Simulation summary

Calculations on F in an interstitial position neighboring Ga-site Mg in GaN (charge -1, spin 1/2, about Cs symmetry, nucleus: Ga with 4 N at 1.95 to 1.96 Å, 2.7 Å from the atom with the most spin) with HSE06 (remark: the isotropic part lacks core polarization) yield an isotropic hf interaction constant a of ⁶⁹Ga of -24.7 MHz and a b(⁶⁹Ga) (axial hf term, A∥ = a + 2b) of 0.72 MHz. With PBEsol on HSE06 geometries, we obtain for an O self-interstitial neighboring Ga-site Sn in monoclinic Ga2O3 (charge 0, spin 1/2, on the Ga site with 6 O at a mean 2.00 Å, about C1 symmetry, nucleus: Ga with 6 O at 1.93 to 2.10 Å, 2.77 Å from the atom with the most spin) (remark: this charge is never the stable one; the isotropic part lacks core polarization) an isotropic hf interaction constant a of ⁶⁹Ga of -17.4 MHz and a b(⁶⁹Ga) (axial hf term, A∥ = a + 2b) of -0.32 MHz.